First-principles data

* cubic WMnRuAl (space group F-43m): r²SCAN shear modulus G 146 GPa, elastic modulus (E) 372 GPa, Poisson ratio 0.27, calculated density 11.4 g/cm3, incompressibility K 272 GPa, universal anisotropy index A^U 0.00